First-principles data

When the point defect B_C (next to 3 Hf and 3 Zr) in Hf2Zr2C3 (P-1) (1 in 12) is calculated with DFT-LDA, the average DOS within approximately ±0.4 eV of the Fermi level is 0.356 states/eV per atom. When the neutral point defect v_Ge (5-fold site) in Ca2AgZn4Ge3 (P-4m2) (30-atom cell) is calculated with HSE, the average DOS within approximately ±0.4 eV of the Fermi level is 0.202 states/eV per atom. We ran GGA-PBEsol on the point defect Sn_Al in Ti2Pd9Al (P4/mmm) (1 in 4) and found that its average DOS within approximately ±0.4 eV of the Fermi level is 0.443 states/eV per atom. We ran rev-vdW-DF2 on Nb substituting for Hf (13-fold site) in Hf4RhZn (P4/mmm) (1 in 16) and found that its average DOS within approximately ±0.4 eV of the Fermi level is 0.639 states/eV per atom.